First-principles data

r2SCAN meta-GGA run on amorphous In-Ga-O with In:Ga = 3:1, In atom (bonded to 4 O; 3.55 Å from the defect) at an O vacancy holding two H (charge 0; as two H on metals; the missing O was bonded to 3 In and 1 Ga; nearest metals Ga at 2.1 Å, In at 2.2 Å, In at 2.2 Å, In at 2.3 Å and In at 3.6 Å) (remark: not checked against measurements; a learned potential made the glass; with the core hole its sign may differ) finished: initial-state In 1s binding energy relative to the average for indium in the defect-free film = 0.14 eV, defect-induced initial-state shift in the In 1s binding energy of the same atom = -0.07 eV
r2SCAN meta-GGA run on amorphous In-Zn-O with In:Zn = 2:1, In atom (bonded to 6 O; 3.95 Å from the defect) at an O vacancy holding one H (charge +1; as H on metal; the missing O was bonded to 3 In; nearest metals In at 2.0 Å, In at 2.3 Å, In at 2.4 Å, In at 3.1 Å and In at 3.2 Å) (remark: not checked against measurements; a learned potential made the glass; the structure isn't a minimum in HSE06; without the cell's charged background, about 0.2 eV higher per unit of positive charge; with the core hole its sign may differ) finished: initial-state In 1s binding energy relative to the average for indium in the defect-free film = -0.47 eV, defect-induced initial-state shift in the In 1s binding energy of the same atom = -0.05 eV
r2SCAN meta-GGA run on a-InGaZnO (In:Ga:Zn = 3:1:1), In atom (bonded to 6 O; 3.81 Å from the defect) at an O vacancy holding two H (charge +2; as one H on metal and a hydroxyl; the missing O was bonded to 2 In and 1 Ga; nearest metals Ga at 1.7 Å, In at 2.3 Å, In at 2.9 Å, In at 3.3 Å and Zn at 3.4 Å) (remark: not checked against measurements; a learned potential made the glass; includes a lasting rearrangement of the glass; without the cell's charged background, about 0.2 eV higher per unit of positive charge; with the core hole its sign may differ) finished: initial-state In 1s binding energy relative to the average for indium in the defect-free film = -0.21 eV, defect-induced initial-state shift in the In 1s binding energy of the same atom = 0.02 eV
r2SCAN meta-GGA run on a-InGaZnO (In:Ga:Zn = 5:1:3), In atom (bonded to 4 O; to 5 O without the defect; 2.51 Å from the defect) at an O vacancy (charge +2; the missing O was bonded to 3 In and 1 Zn; nearest metals Zn at 2.2 Å, In at 2.4 Å, In at 2.5 Å, In at 2.6 Å and In at 3.0 Å) (remark: not checked against measurements; a learned potential made the glass; without the cell's charged background, about 0.2 eV higher per unit of positive charge; with the core hole its sign may differ) finished: initial-state In 1s binding energy relative to the average for indium in the defect-free film = 0.31 eV, defect-induced initial-state shift in the In 1s binding energy of the same atom = 0.40 eV